compound	system	theory	remark	log10 of the unblocked reaction probability per gas-surface encounter at 300 °C (no blocking by the layer)
elementary reaction Ti(CH3)Cl3* → Ti(CH2)Cl3* + H* on the Si-terminated (111) surface of C54-phase TiSi2 at a preadsorbed Cl coverage of 10.3 nm⁻²	1.36 nm² cell	harmonic transition-state theory on rev-vdW-DF2	this method missed its lab check on clean surfaces' barriers; the layer has a lower arrangement that the search missed; the surface itself rearranges; counts from the reactant's rearranged layer; the top may be too high, as its layer is in a higher form than the reactant's; may include a further rebuilding of the surface; may be too fast, as any rise to the separated fragments isn't counted	-16.9